DFT results

Compound & Space group & Case & Theory & Result \\
\hline
InAg$_2$Au$_3$ & P$\bar{6}$m2 & [11$\bar{2}$0], [0001] shear strain component = +1.5% & DFT-HSE06 & average DOS within approximately ±0.2 eV of the Fermi level 0.224 states/eV per atom; E$_{strained}$ − E$_{unstrained}$ 0.199 meV atom⁻¹; shear stress σ$_s$ 0.276 GPa \\
PdAg$_2$Mg$_6$ & P$\bar{3}$m1 & - & DFT-HSE06 & average DOS within approximately ±0.2 eV of the Fermi level 0.264 states/eV per atom \\